Simulation summary

Q: What does HSE06 give for Sc₆SiTe₃S₂ (C2/m, monoclinic)?
A: The theoretical E_gap with SO coupling is 0.00 eV.

Task: estimate the r2SCAN+rVV10 result for RhLaCa (P3m1, trigonal).
Answer: reflectivity (450 nm) 51 %, reflectivity (550 nm) 49 %, reflectivity (633 nm) 51 % and reflectivity (650 nm) 52 %